Compound & Symmetry & Method & Absorption of a small sphere in water (400 to 700 nm) [μm²/μm³] & Absorption of a small sphere in water (700 to 1350 nm) [μm²/μm³] \\
\hline
trigonal Ag2 Ge2 Sc1 Y1 & P3m1 & r2SCAN & 12 & 2.4 \\
tetragonal C1 La2 Sb2 Y2 & I4/mmm & r2SCAN+rVV10 & 14 & 11 \\
tetragonal La1 Mg1 O1 Y2 & P4/mmm & r2SCAN & 23 & 6.4 \\
tetragonal Ac1 As1 Ir1 O1 & P4/nmm & r2SCAN & 10 & 7.4 \\
cubic Co7 Ni1 Si16 & Fm$\bar{3}$m & r2SCAN & 13 & 14 \\
NiPt & P-6m2 & r2SCAN & 14 & 3.1 \\
tetragonal Al1 Cr4 Ga1 & P4/mmm & r2SCAN & 9.8 & 3.2 \\
orthorhombic Al14 Si1 Zn1 & Amm2 & r2SCAN & 2.3 & 0.69 \\
hexagonal Al4 Pd6 Sr1 & P$\bar{6}$m2 & r2SCAN & 22 & 5.4 \\
rhombohedral Ca1 Pd2 Sb1 & R$\bar{3}$m & r2SCAN & 30 & 5.8 \\
orthorhombic Al3 Ni5 & Pbam & r2SCAN & 23 & 4.4 \\
cubic B1 Ir3 Y1 & Pm$\bar{3}$m & r2SCAN & 9.6 & 4.7 \\
orthorhombic Ga1 Pu1 & Immm & r2SCAN & 15 & 4.3 \\
tetragonal Mo1 Pd1 Ti6 & I4/mmm & r2SCAN & 12 & 4.5 \\
orthorhombic Ag1 Cu1 Sn1 & Immm & r2SCAN & 18 & 1.9 \\
RhPtZnAl & F-43m & r2SCAN & 20 & 7.3 \\
tetragonal Ca1 Rh5 Ti4 & P4/mmm & r2SCAN & 10 & 6.5 \\
cubic Fe4 Rh1 V1 & F$\bar{4}$3m & r2SCAN & 12 & 3.7 \\
hexagonal Be4 Ni2 Si1 & P6$_{3}$mc & r2SCAN & 12 & 3.1 \\
tetragonal Au4 Ba1 Sr2 & I$\bar{4}$2d & r2SCAN & 22 & 13 \\
orthorhombic C1 Hf3 Pt1 & Cmcm & r2SCAN & 20 & 4.8 \\
monoclinic Ni1 Se6 V2 & C2/m & r2SCAN+rVV10 & 11 & 3.8 \\
SrAgIn6 & P4/mmm & r2SCAN & 12 & 3.9 \\
tetragonal B2 C1 La1 Pd2 & I4/mmm & r2SCAN & 15 & 13 \\